First-principles data

Formula & Space group & Case & Theory & Result \\
\hline
Mn2AlGa5 & C222 & - & BLYP & density of electronic states g(E) within roughly 0.4 eV on either side of the Fermi level 0.514 states/eV per atom; spin polarisation near the Fermi level 8.92 %; max. atomic spin moment ms 2.719 μ_B \\
NaGdCoWO₆ & P2₁ & Li replacing Co, 1/4 substitution & PBEsol & density of electronic states g(E) within roughly 0.4 eV on either side of the Fermi level 0.310 states/eV per atom; spin polarisation near the Fermi level -81.72 %; total magnetic moment per cell 38 μ_B; max. atomic spin moment ms 6.867 μ_B \\
Ti₃CoAl₈ & P2/m & neutral Al-site vacancy (site 4 of 5), periodic cell with 24 atoms & HISS & density of electronic states g(E) within roughly 0.4 eV on either side of the Fermi level 0.373 states/eV per atom \\
W2B & I4/mcm & Zr substituting for W, 1 in 16 & r2SCAN & density of electronic states g(E) within roughly 0.4 eV on either side of the Fermi level 0.477 states/eV per atom \\
HfTiNi₈ & P4/m & - & r2SCAN & density of electronic states g(E) within roughly 0.4 eV on either side of the Fermi level 1.151 states/eV per atom; polycrystalline shear modulus in the Voigt-Reuss-Hill approximation 64.08 GPa; Hill-averaged Young's modulus 173.9 GPa; mixing energy relative to TiNi₄ and HfNi₄ in the I4/m structure 4.748 meV atom⁻¹; Poisson's ratio νH in the Hill approximation 0.357; polycrystalline longitudinal sound velocity 5.422 km/s \\
BaSr2Ca3 & P4/mmm & neutral N interstitial, 24-atom cell & vdW-DF & density of electronic states g(E) within roughly 0.4 eV on either side of the Fermi level 1.191 states/eV per atom \\
TaW₂Mo & Fm-3m & neutral W-site vacancy, periodic cell with 32 atoms & BEEF-vdW & density of electronic states g(E) within roughly 0.4 eV on either side of the Fermi level 0.579 states/eV per atom \\
TiAl₃N₄ & I4/mmm & - & r2SCAN & density of electronic states g(E) within roughly 0.4 eV on either side of the Fermi level 0.272 states/eV per atom \\
NiAg2Al5 & R3m & Au substituting for Ag (next to 6 Ag and 6 Al), 1 in 8 & HSE06 & density of electronic states g(E) within roughly 0.4 eV on either side of the Fermi level 0.305 states/eV per atom \\
HfIr₃B₄ & P6₃/m & neutral Ir on the Hf site, periodic cell with 32 atoms & rev-vdW-DF2 & density of electronic states g(E) within roughly 0.4 eV on either side of the Fermi level 0.263 states/eV per atom \\
Hf₄Ru₇Si₆ & Im-3m & - & HSE03 & density of electronic states g(E) within roughly 0.4 eV on either side of the Fermi level 0.328 states/eV per atom \\
MnAl & Pm-3m & Sn replacing Mn, 1/16 substitution & r2SCAN & density of electronic states g(E) within roughly 0.4 eV on either side of the Fermi level 0.505 states/eV per atom; spin polarisation near the Fermi level -46.08 %; max. atomic spin moment ms 3.478 μ_B \\
A15 Ta₃Sn & - & Cr replacing Sn, 1/8 substitution & PBEsol & density of electronic states g(E) within roughly 0.4 eV on either side of the Fermi level 0.938 states/eV per atom \\
CaPd₂Zn₂ & P4/mbm & In replacing Pd, 1/12 substitution & HSE06 & density of electronic states g(E) within roughly 0.4 eV on either side of the Fermi level 0.298 states/eV per atom \\
TiMoSiGe & Pmm2 & In substituting for Ge, 1 in 8 & LDA & density of electronic states g(E) within roughly 0.4 eV on either side of the Fermi level 0.727 states/eV per atom \\
A15 V₃Al & - & Cr replacing Al, 1/8 substitution & r2SCAN+rVV10 & density of electronic states g(E) within roughly 0.4 eV on either side of the Fermi level 1.120 states/eV per atom; spin polarisation near the Fermi level -11.87 %; total magnetic moment per cell 11.22 μ_B; max. atomic spin moment ms 1.584 μ_B \\